First-principles data

Ti7Ta4O24 (space group Pmmm, #47) / r2SCANh / calculated minimum direct band gap: 2.94 eV / calculated band-gap energy (incl. SOC): 2.94 eV / mass density: 6.20 g/cm^3 / signed distance to the hull of all other phases (positive above): 63 meV atom⁻¹
BaYZrN3 (space group C2/c) / HSEsol / calculated minimum direct band gap: 2.43 eV / calculated band-gap energy (incl. SOC): 2.42 eV / mass density: 5.91 g/cm^3 / signed distance to the hull of all other phases (positive above): 34 meV atom⁻¹